VTiHf2N4 (P2/m), substitutional Sn on the vanadium site (Sn_V), 1 in 4; HSE06 hybrid DFT; total spin moment ms of the cell 0.741 Bohr magnetons; maximum atom-resolved spin moment 1.972 Bohr magnetons